Task: estimate the rev-vdW-DF2//r2SCAN+rVV10 result for the reaction O-H* + MgCp2 → O-Mg(C5H5)* + CpH (first ligand exchange) on amorphous SiO2 with 4.1 OH per nm² (1.45 nm² cell) (remark: not checked against measurements; a ligand has slipped in that state; one patch of a glass that a learned potential made; the reference surface relaxed to a lower form).
Answer: E<sub>ads</sub> before reaction (negative = bound) -1.09 eV